DFT results

According to r2SCAN, the B-decorated bcc W Σ11(113)[1-10] symmetric tilt GB (interstitial occupancy, solute areal density of 3.0×10¹⁴ cm⁻²) has a smallest distance between an boron atom and any tungsten atom of 2.24 Å, a net Bader charge of the B solute atom of -1.28 e and an expansion normal to the boundary relative to the clean boundary of 0.04 Å.